First-principles data

[r2SCAN] Ti-Al-Cu compound TiAlCu3 (space group R-3m, #166), R-3m ordering, 57% unlike pairs (remark: doubtful: a label or description may not fit the structure that was computed): energy difference ΔE with respect to the R3m arrangement having 57% dissimilar-atom pairs = -10.85 meV/atom